First-principles data

rhombohedral CuInSnGeO$_{6}$ [R3]; PBE+U (remark: doubtful: it includes the strain energy of another functional's geometry); mixing energy relative to CuInSn$_{2}$O$_{6}$ and CuInGe$_{2}$O$_{6}$ in the R3 structure 29.46 meV per atom